{"formula": "SbInSeTe2", "case": "neutral Te vacancy (next to 3 Sb) in a sheet, 35-atom cell", "xc": "LDA", "computed gap between filled and empty levels [eV]": 0.196}
{"formula": "Na2Ag2SeTe", "sg": "P4mm", "xc": "LDA", "computed gap between filled and empty levels [eV]": 0.000}